Formula	Space group	System	Method	net Bader charge on Nb in the ground state [e]
monoclinic HfO2	P21/c	Nb on Hf's site next to Sn on Hf's site, charge +1, atom: Nb with 7 O at 1.93 to 2.27 Å, part of the defect	r2SCAN meta-GGA	2.83